Computed values

strontium hafnium tin oxide Sr2HfSnO6 (space group I4/m) by PBE (remark: doubtful) → hole effective mass (harmonic mean over directions) 2.097 m_0
ZnNa2GeO4 (space group C222_1) by PBEsol (remark: doubtful) → hole effective mass (harmonic mean over directions) 6.934 m_0